Simulation summary

The (100) surface of MgHfZrPd (P4mm) (ending in half a plane of ZrPd over MgHf) was studied in DFT-r2SCAN, where its electron work function equals 3.56 eV. Within DFT-r2SCAN, a SnPt4Ni3(101) slab (I4/mmm, tetragonal) (top layer Ni, then Pt and Ni) is found to have an electron work function of 4.78 eV. The (010) surface of CaIrZn2 (Cmcm) (ending in Ca over 2 Zn) was studied in DFT-r2SCAN, where its electron work function equals 2.58 eV. Within DFT-r2SCAN, an InNi2Zr2(110) slab (P4/mbm, tetragonal) (top layer a half-occupied layer of In, then Zr) is found to have an electron work function of 4.12 eV. Within DFT-r2SCAN, a Ru4Zr3Hf(10-11) slab (R-3m, rhombohedral) (top layer a half-occupied layer of Zr, then Ru, Zr, Ru and Hf) is found to have an electron work function of 3.34 eV. Within r²SCAN+rVV10, a Bi3Sr5(10-10) slab (P63/mcm, hexagonal) (top layer SrBi, then Sr) is found to have an electron work function of 2.75 eV. Within DFT-r2SCAN, a 2H AlCu3 martensite(010) slab (top layer 2 Cu, then CuAl) is found to have an electron work function of 4.64 eV. Within DFT-r2SCAN, a Ru3Ta(10-11) slab (P-6m2, hexagonal) (top layer Ta, then Ru) is found to have an electron work function of 4.61 eV. a TaZr3C4(100) slab (Pm-3m, cubic) (top layer ZrTaC2, then Zr2C2) was studied in DFT-r2SCAN, where its electron work function equals 3.65 eV. an In2Sc6O(111) slab (Fm-3m, cubic) (top layer Sc3In, then Sc3In) was studied in DFT-r2SCAN, where its electron work function equals 3.63 eV. a Bi5SnLa8(110) slab (I-4, tetragonal) (top layer Bi, then La) was studied in r²SCAN+rVV10, where its electron work function equals 3.60 eV. a RuSrO3(001) slab (C2221, orthorhombic) (top layer SrO, then O and Ru) was studied in DFT-r2SCAN, where its electron work function equals 2.69 eV. When RuSrO3 (Pnma) is measured, the work function is 5.3 eV (approximate value). Within DFT-r2SCAN, a PdNiSi(11-21) slab (P-62m, hexagonal) (top layer NiSi, then Pd) is found to have an electron work function of 4.87 eV. Within DFT-r2SCAN, a Rh3Mg(011) slab (Imm2, orthorhombic) (top layer Mg, then Rh) is found to have an electron work function of 4.33 eV. The (10-10) surface of BaTl2 (P63/mmc) (ending in Tl over Tl) was studied in DFT-r2SCAN, where its electron work function equals 3.87 eV. a hexagonal Mn5Si3(10-10) slab (P63/mcm, hexagonal) (top layer Si, then Mn) was studied in DFT-r2SCAN, where its electron work function equals 4.74 eV.